{"compound": "Li2Mg4CoAu", "space_group": "R-3m", "system": "(11-20) surface, 11.3 Å film", "method": "WC", "density of states within about 0.2 eV of the Fermi energy [states/eV per atom]": 0.561}
{"compound": "TaCu", "space_group": "R-3m", "system": "(10-10) face, film 5.7 angstroms in thickness", "method": "DFT-PBE", "density of states within about 0.2 eV of the Fermi energy [states/eV per atom]": 0.912}
{"compound": "HfTa2Si6", "space_group": "C222", "method": "DFT-PBEsol", "density of states within about 0.2 eV of the Fermi energy [states/eV per atom]": 0.210}
{"compound": "Fe3Ge", "space_group": "P63/mmc", "system": "(0001) face, film 6.1 angstroms in thickness", "method": "DFT (LDA)", "density of states within about 0.2 eV of the Fermi energy [states/eV per atom]": 1.151, "spin polarization ratio near the Fermi energy [%]": 3.55, "highest spin moment of any atom [μ_B]": 1.852}
{"compound": "AgCu2Sn", "space_group": "Pmn21", "method": "revPBE", "density of states within about 0.2 eV of the Fermi energy [states/eV per atom]": 0.278}
{"compound": "WMo", "system": "film, in (001) orientation,, ≈10-Å-thick layer, film plane {211} in the underlying cubic frame, outermost W exchanged for Nb", "method": "DFT-r2SCAN", "density of states within about 0.2 eV of the Fermi energy [states/eV per atom]": 0.619}
{"compound": "LaY", "space_group": "P-6m2", "system": "(11-20) surface, 8.9 Å film", "method": "DFT-PBE", "density of states within about 0.2 eV of the Fermi energy [states/eV per atom]": 1.735}
{"compound": "HfVSe4", "space_group": "P2/m", "method": "PBE+D3(BJ)", "density of states within about 0.2 eV of the Fermi energy [states/eV per atom]": 0.456, "spin polarization ratio near the Fermi energy [%]": 71.58, "highest spin moment of any atom [μ_B]": 1.200}